DFT results

Q: What does DFT (r2SCAN) give for SnSi4GeC4 (space group Cm) (remark: doubtful: it includes the strain energy of another functional's geometry)?
A: The E_mix (ref. SnSi4Ge5 and SnSi4C5, both Cm) is 212.3 meV/atom.